DFT results

BEEF-vdW run on AgSbAsF12 (P1) finished: electronic density of states near the Fermi level (within about 0.4 eV) = 0.249 states/eV per atom
r2SCAN meta-GGA run on Li2CaCd2Te4 (C2/m) finished: ε(0) = 15.3